First-principles data

With r²SCAN, we obtain for a Zn atom (neighbours O at 2.00, 2.02, 2.12, 2.16 and 2.17 Å; nearest metal Zn at 2.82 Å) in amorphous Ga-Zn oxide (Ga:Zn = 1:2) (defect-free, quenched sample 2) (remark: not checked against measurements; a learned potential made the glass) an initial-state ΔBE(Zn 1s) vs. the Zn mean in the defect-free film of -0.07 eV.